Computed values

chalcopyrite CdSiAs2, -2% uniaxial strain along [001]; GGA-PBEsol; directional harmonic mean hole mass ⟨1/m_h*⟩⁻¹ 0.103 mₑ; E_strain 1.445 meV atom⁻¹; uniaxial stress (tension positive) -0.924 GPa
InSbS2 (space group C2/m); GGA-PBEsol (remark: doubtful: the gap is so narrow that the bands may be inverted); directional harmonic mean hole mass ⟨1/m_h*⟩⁻¹ 0.306 mₑ
C10H8I2N2Pt (space group C2/c), at 1 GPa; rVV10 (remark: doubtful); directional harmonic mean hole mass ⟨1/m_h*⟩⁻¹ 2.327 mₑ
BaMgYTaO6 (space group F-43m); rMS-RPBEl; directional harmonic mean hole mass ⟨1/m_h*⟩⁻¹ 1.218 mₑ
Al2TiO5 (space group Pnnm), on the lattice of Al2SiO5; GGA-PBEsol; directional harmonic mean hole mass ⟨1/m_h*⟩⁻¹ 2.621 mₑ
InGa2AlAs4 (space group Pm), -1.5% uniaxial strain along [100]; GGA-PBEsol (remark: doubtful: the gap is so narrow that the bands may be inverted); directional harmonic mean hole mass ⟨1/m_h*⟩⁻¹ 0.076 mₑ
Pb2SnSiP4 (space group I-4); rVV10+U (remark: doubtful: the gap is so narrow that the bands may be inverted); directional harmonic mean hole mass ⟨1/m_h*⟩⁻¹ 0.520 mₑ
CuGaC4N4 (space group P-43m); r²SCAN (remark: doubtful); directional harmonic mean hole mass ⟨1/m_h*⟩⁻¹ 4.878 mₑ